Compound & Space group & System & Functional & Surface formation energy [J m-2] & expt. \\
\hline
(10-10)-oriented YbNiAl surface & P-62m, #189 & 22.8 Å thick film & GGA-PBEsol & 1.44 & - \\
AuCu4 & I4/mmm & (110) surface, 3.8 Å film & PET-MAD-S 1.6 (machine-learned potential) & 1.50 & Cu0.8Au0.2 (alloy): mean surface energy = 1.16 J/m² (1123 K) \\